- 4H-SiC, Ni-for-Si substitution, 4H polytype, charge 0, spin 1, on the hexagonal site of Si, about Cs symmetry, nucleus: C with 3 Si at 1.86 Å and 1 Ni at 1.95 Å, 1.95 Å from the atom with the most spin: r²SCAN on HSE06 geometries (remark: in a test radical the isotropic part was over 25% off the all-electron value) A_iso(¹³C) 30.8 MHz, anisotropic ¹³C HFC A_aniso (A∥ = A_iso + 2A_aniso) 11.2 MHz